Simulation summary

Formula; Symmetry; Case; Functional; Result
SnPb2S3; I4/mmm; (110) surface, 11.9 Å film; HSE06@PBE; ionization potential 4.70 eV
HfZrO4; P21/m; (010) surface, 5.4 Å film; PBE; "mean distance to the nearest neighbour 2.035 Å; distance between the film's outermost nuclei 4.867 Å; shortest distance between two atoms 1.996 Å"
ZnMg3O4; #221; neutral vacant O site (next to 4 Mg and 2 Zn), cell size N_atoms = 32; r2SCAN; "mean outward shift of the defect site's first shell of neighbours -0.040 Å; largest shift of a host atom 0.268 Å"
AgAl; P-6m2; (11-20) surface, 6.0 Å film; PBE; work function 4.07 eV